| Formula | System | Method | Remark | Result |
|---|---|---|---|---|
| Si(111), with one H on each top Si atom | etch step (*Si)3Si• + COF2(g) → (*Si)3SiF + COF(g) (the dangling bond taking F from COF2), 1.15 nm² cell | HSE06-D3(BJ)//r2SCAN+rVV10 with a ωB97M-V cluster correction | not checked against measurements | energy of adsorption before reaction (negative = favourable) -0.17 eV; energy of reaction for infinitely separated reactants and products -0.52 eV; energy of reaction from infinitely separated reactants to surface-bound products prior to desorption -0.69 eV; desorption energy of the gas-phase product 0.17 eV |
| hydrogen-terminated 4H-SiC(0001) surface | reaction NH3(g) + H* → NH2* + H2(g) (exchange with a surface group; the two bonds swap partners) at a surface Si atom, in-plane supercell area 0.98 nm² | r2SCAN+rVV10 | not checked against measurements | ΔE_ads before reaction (negative if bound) -0.10 eV; E_rxn (separated products vs. separated reactants) -0.52 eV; E_rxn with the gaseous product still adsorbed, relative to the separated reactants -0.56 eV; E_des of the gaseous product 0.04 eV |
| alpha-cristobalite SiO₂ (101) surface, single silanol coverage 4.9 /nm² | reaction O-SiH3* + N2H4 → O-SiH2(NHNH2)* + H2 (co-reactant's ligand exchange; following O-H* + SiH3(NiPr2) → O-SiH3* + HNiPr2; the grafted Si is bonded to one O of the surface), in-plane supercell area 1.63 nm² | RPBE//r2SCAN+rVV10 | not checked against measurements | ΔE_ads before reaction (negative if bound) -0.45 eV; E_rxn (separated products vs. separated reactants) -0.51 eV; energy of reaction from isolated reactants to isolated products, at the best site identified -0.64 eV; E_rxn with the gaseous product still adsorbed, relative to the separated reactants -0.50 eV; E_des of the gaseous product -0.01 eV |
| fluorine-passivated wurtzite ZnO(101̄0) with 11.9 fluorine atoms per nm² | ligand transfer F* + SiHCl(CH3)2 → Cl* + SiHF(CH3)2, which hands Cl to a top Zn atom (originally bonded to 4 F and 1 O), 1.34 nm² slab cell | HSE06-D3(BJ)//r2SCAN+rVV10 | not checked against measurements; the surface is metastable, as it has a lower form | adsorption energy of the reactant in the initial state, negative when bound -0.58 eV; reaction energy at infinite separation of both reactants and products -0.95 eV; energy change from the separated reactants to the products as adsorbed, desorption not included -0.97 eV; desorption energy (E_des) of the gas-phase product 0.02 eV |